## (010)-oriented Al2Pt2PdZr3Mg surface (Amm2), top layer MgZrPd, then Al and, on the other side, top layer Al, then Pt
DFT (r2SCAN) results
averaged surface energy E_surf: 1.87 J m⁻²
mean tensile surface stress averaged over in-plane directions: 1.3 N/m

## Al2BaTe4 (P4/nbm), point defect H_{i}, under the most favorable growth conditions for the defect
r2SCAN+rVV10 with HSE06 band edges results
ΔH_f (E_F = E_VBM + E_g/2): 1.97 eV

## (10-11)-oriented Ga3IrSc3Si2 surface (P-62m), top layer a half-occupied layer of Ga, then Sc
DFT (r2SCAN) results
isotropic surface stress f (tensile positive): 0.9 N/m

## (010)-oriented MnFeO4B surface (Pnma), top layer MnFeO4B, then MnFeO4B
r2SCAN+U results
specific surface energy: 0.96 J m⁻²

## c-BN, Be_{B}–Si_{B} complex
DFT (r2SCAN) results
relative energy of the most stable configuration found at 3.61 Å separation (q = 0, closest pair set to zero): 0.26 eV

## Zr5Si2Te (I4/mcm), (101) surface, ending in half a plane of Zr over Zr and Si
DFT (r2SCAN) results
outward relaxation of surface Zr atoms relative to the slab center: -0.12 Å

## Ag2ZnAlF7 (Imma), (011) surface, ending in 2 F over F, from the bulk band edges
DFT (r2SCAN) results
ionization potential: 7.29 eV

## (010)-oriented CoCl2·H2O surface (Pna21), top layer H, then O
r2SCAN+U+rVV10 results
site-projected magnetic moment of the outermost Co atoms: 2.59 μB

## Mo2MnB2 (P4/mbm), (100) surface, ending in B over Mo
DFT (r2SCAN) results
E_vac − E_F: 4.43 eV

## (10-10)-oriented NbTaLi2O6 surface (R3), top layer 2 O, then Li2TaNbO2
DFT (r2SCAN) results
averaged surface energy E_surf: 1.29 J m⁻²
occupied surface-state level above the bulk VBM: 0.34 eV
mean tensile surface stress averaged over in-plane directions: -0.2 N/m

## ZrGeO4 (I41/a), interstitial H, in the growth that favours it most
r2SCAN with HSE06 band edges results
E_form at the VBM (q = +1): -1.71 eV
E_form at the VBM (q = -1): 7.04 eV

## Sb2S3O12 (P21/c), point defect N_{O}, 4e site at (0.16, 0.56, 0.4), most favorable growth conditions for the defect
r2SCAN with HSE06 band edges results
E_form at the VBM (q = +1): 2.46 eV
E_form at the VBM (q = 0): 3.67 eV
E_form at the VBM (q = -1): 4.96 eV

## Pt2KS3 (R-3m), point defect V_{Pt}, 9e Wyckoff site, (x, y, z) = (0.5, 0, 0)
r2SCAN with HSE06 band edges results
remark: further charges may be stable
number of unpaired electrons (q = +2): 0.00
number of unpaired electrons (q = +1): 1
number of unpaired electrons (q = 0): 0.00
number of unpaired electrons (q = -1): 1
number of unpaired electrons (q = -2): 0.00

## monoclinic Bi2Te4O11, point defect C_{O}, 4e Wyckoff site, (x, y, z) = (0.24, 0.17, 0.39)
r2SCAN with HSE06 band edges results
zero-phonon line for electron capture in charge state +3: 2.10 eV
relaxation energy E_rel (electron capture, initial charge +3): 0.73 eV
mean phonon energy E_ph for capture of an electron by the +3 charge state: 69 meV
configuration-coordinate crossing-point barrier for electron capture by the +3 charge state: 0.65 eV
photoluminescence peak energy for radiative recombination of a conduction-band electron with the defect in charge state +3: 1.37 eV
full width at half maximum of the emission band at 300 K for electron capture at charge +3: 0.56 eV

## Ag2Te2O5 (Ima2)
r2SCAN+rVV10 results
energy above the convex hull: 70 meV/atom
cohesive energy per atom: 3.62 eV atom⁻¹
theoretical density: 6.90 g/cc
formation energy with SOC: -0.767 eV atom⁻¹

## Na6MgS4 (P63mc), S vacancy, site 2b at 1/3 2/3 0.06
hybrid DFT (HSE06) results
remark: further charges may be stable
(+/2+) double donor level above the valence band: 1.92 eV
(+/2+) double donor level below the conduction band: 1.64 eV
(0/+) donor level above the valence band: 2.54 eV
(0/+) donor level below the conduction band: 1.02 eV